Simulation summary

Q: What does r²SCAN + spin-orbit coupling give for Y3TiO5(OH)3 in P21/m?
A: The hole-band spin splitting is 0.00 meV, the k-linear spin-splitting coefficient of the valence band is 0.00 eV Å, the spin splitting Δ_CB is 0.00 meV and the coefficient α of the linear-in-k spin splitting in the conduction band is 0.00 eV Å.

Task: estimate the DFT-r2SCAN result for Nb6InGa in R-3.
Answer: interband ε_2 averaged over 800–2500 nm 50